Simulation summary

Q: What does HSE06 give for the H_{i}–V_{N} center in hexagonal BN (at the measured lattice, charge +1, spin 1/2, about Cs symmetry, nucleus: B with 3 N at 1.44 to 1.49 Å, 2.43 Å from the atom with the most spin, mean of 2 alike) (remark: this charge is never the stable one; in a test radical the isotropic part was over 25% off the all-electron value)?
A: The isotropic component of the boron-11 hyperfine interaction is 6.62 MHz and the dipolar hyperfine coupling T of ¹¹B (A∥ = a_iso + 2T) is 0.89 MHz.

Q: What does PBEsol on HSE06 geometries give for the Mg_{Si}–B_{Si} center in α-quartz SiO2 (charge -2, spin 1/2, about C1 symmetry, nucleus: B with 4 O at 1.44 to 1.47 Å, part of the defect, 1.47 Å from the atom with the most spin)?
A: The isotropic component of the boron-11 hyperfine interaction is -17.8 MHz, the dipolar hyperfine coupling T of ¹¹B (A∥ = a_iso + 2T) is 3.17 MHz, the ¹¹B quadrupolar coupling constant C_Q is -0.36 MHz and the Voronoi atomic spin population ρ is -0.010 electrons.

Q: What does HSE06 give for the B_{Si}–B_{C} center in 4H-SiC (4H polytype, charge -1, spin 1/2, on the hexagonal site of Si and the quasi-cubic site of C, about Cs symmetry, nucleus: B with 3 Si at 1.93 to 1.94 Å and 1 B at 2.05 Å, part of the defect and with the most spin) (remark: in a test radical the isotropic part was over 25% off the all-electron value)?
A: The isotropic component of the boron-11 hyperfine interaction is 51.5 MHz and the dipolar hyperfine coupling T of ¹¹B (A∥ = a_iso + 2T) is 25.0 MHz.